Computed values

With r²SCAN, we obtain for Zr substituting for Nb in Nb2GaC MAX phase [P63/mmc] (1 in 16) a cell length a of 3.147 Å, a c-axis length of 13.60 Å, an average bond length at the dopant site (3 nearest neighbors) of 2.265 Å and a ΔV_atom/V_atom of 0.918 %.
Calculations on MgCd2Y3PtCu2 [Amm2] with GGA-PBEsol yield a mean atomic volume of 20.6 Å3/atom.
Measurements on bulk Al2O3 (phase not stated) find a band gap of 8.7 eV. With HSE, we obtain for a (100) slab of Al2O3 [Cmc21] (9.7 Å thick film) a calculated energy band gap of 4.03 eV.
Calculations on a (110) slab of Pt2Nb [I4/mmm] (4.8 Å thick film) with vdW-DF-cx yield a calculated energy band gap of 0.00 eV.
Calculations on a neutral Mo monovacancy (V_Mo) in Co4MoNb [R-3m] (36-atom simulation cell) with HSE yield a near-Fermi-level density of states (DOS, window half-width ≈ 0.4 eV) of 0.493 states/eV per atom, an electron spin polarization in an energy window around EF of 2.56 %, a net spin magnetic moment per cell of 49.03 μ_B and a largest atomic spin magnetic moment of 2.142 μ_B.
With GGA-PBEsol, we obtain for a neutral Cu vacancy in AgCuNiSn [P21/m] (32-atom cell, from the pure elements) a formation energy E_f of 0.09 eV.
Calculations on Cu incorporated on the In sublattice (Cu_In) (11-fold site) in In3Pd2 [P-3m1] (substituted fraction x = 1/18) with MACE-MPA-0 (machine-learned potential) yield a substitution energy E_sub of 0.80 eV.
With DD-RSH-CAM, we obtain for Re incorporated on the Mg sublattice (Re_Mg) in Mg2C3 [Pnnm] (substituted fraction x = 1/16) a calculated largest Eg near the Fermi energy of 1.280 eV, a calculated E_gap (HOMO-LUMO) of 1.280 eV, a net spin magnetic moment per cell of 1 μ_B and a largest atomic spin magnetic moment of 0.445 μ_B.
Calculations on SrNi4Ga2 [I4/mcm] with GGA-PBEsol yield a mean atomic volume of 14.7 Å3/atom.
Calculations on a (100) slab of GaIn4NAs4 [I-4] (18.2 Å thick film) with r2SCAN+D4 yield an ionization energy of 5.17 eV.
Calculations on a (001) slab of YPo [Fm-3m] (9.4 Å thick film) with TM yield a near-Fermi-level density of states (DOS, window half-width ≈ 0.2 eV) of 0.562 states/eV per atom.
With r²SCAN, we obtain for Li substituting for Zn in ZnInSn [F-43m] (1 in 8) a near-Fermi-level density of states (DOS, window half-width ≈ 0.4 eV) of 0.383 states/eV per atom.
Calculations on Fe2Sc3Mg [P4/mmm] with GGA-PBEsol yield a C33 of 97.39 GPa, a C44 of 34.31 GPa, a polycrystalline Poisson's ratio ν (Hill average) of 0.304, a longitudinal sound velocity vl (polycrystalline) of 5.419 km/s, a vt (polycrystal) of 2.877 km/s and an elastic Debye temperature θD of 369.9 K.
With HSE12, we obtain for RuZr3O [Cmcm] a near-Fermi-level density of states (DOS, window half-width ≈ 0.2 eV) of 0.319 states/eV per atom.
Calculations on a (11-20) slab of ordered Cd0.8Zn0.2Se0.2Te0.8 [R3m] (8.9 Å thick film) with GGA-PBEsol yield a calculated energy band gap of 1.40 eV.
With HLE17, we obtain for Pd2GdCd [Fm-3m] a net magnetization of 1.75 μ_B/atom.
With HSE, we obtain for a 2D form of SiTe an ionization energy of 4.88 eV.
With HSE, we obtain for Cl incorporated on the I sublattice (Cl_I) in KHBrI [Pm] (substituted fraction x = 1/8) a calculated largest Eg near the Fermi energy of 4.748 eV and a calculated E_gap (HOMO-LUMO) of 4.748 eV.
Calculations on HfZrN2 [P-6m2] with HSE yield a formation energy from the elements of -1.78 eV/atom.
With GGA-PBEsol, we obtain for a neutral Sb monovacancy (V_Sb) in AgBa2SbO6 [I4/m] (50-atom simulation cell) a net spin magnetic moment per cell of 3 μ_B and a largest atomic spin magnetic moment of 0.375 μ_B.
With HSE03, we obtain for a neutral In interstitial in Rb2ScInBr6 [R-3] (30-atom cell) a calculated largest Eg near the Fermi energy of 2.368 eV, a calculated E_gap (HOMO-LUMO) of 0.617 eV, a net spin magnetic moment per cell of 1 μ_B and a largest atomic spin magnetic moment of 0.214 μ_B.
Calculations on a (001) slab of Ni3IrB2 [C2/m] (12.0 Å thick film) with HSE yield a near-Fermi-level density of states (DOS, window half-width ≈ 0.2 eV) of 0.349 states/eV per atom.
With r²SCAN, we obtain for V substituting for Zn in chalcopyrite ZnSnAs2 [I-42d] (1 in 8) a net spin magnetic moment per cell of 2.926 μ_B and a largest atomic spin magnetic moment of 2.268 μ_B.
Calculations on GaInTe [P3m1] with HSE12 yield a calculated energy band gap of 0.00 eV.
With vdW-DF2, we obtain for a (101) film of CoIn2 (about 8 Å thick, with Fe for the outermost Co) a net magnetization of 0.39 μ_B/atom.
With r²SCAN, we obtain for a (100) slab of InPd2 [Pnma] (11.3 Å thick film) a surface energy per unit area of 1.26 J/m^2.
With GGA-PBEsol, we obtain for Sb incorporated on the Cd sublattice (Sb_Cd) in stannite-type CdCu2SiTe4 (substituted fraction x = 1/4) (remark: doubtful) a net spin magnetic moment per cell of 0.160 μ_B and a largest atomic spin magnetic moment of 0.041 μ_B.
Calculations on AgZrHf [P4/mmm] with r2SCAN+SOC yield a mean atomic volume of 20.8 Å3/atom.
Calculations on neutral antisite Sc on the Co sublattice (Sc_Co) in GaNiCoSc [F-43m] (supercell size: 32 atoms, reference: pure elements) with r²SCAN yield a formation energy E_f of 0.91 eV.
Calculations on a neutral Cu monovacancy (V_Cu) (12-fold site) in Cu12Sr [C2/m] (26-atom simulation cell) with HSE yield a near-Fermi-level density of states (DOS, window half-width ≈ 0.4 eV) of 0.257 states/eV per atom.
With PET-MAD-S 1.6 (machine-learned potential), we obtain for InIrHf [P-62m] a formation energy from the elements of -0.67 eV/atom.
With HSE, we obtain for a (001) slab of Y2Te3 [Fddd] (12.9 Å thick film) an ionization energy of 5.45 eV.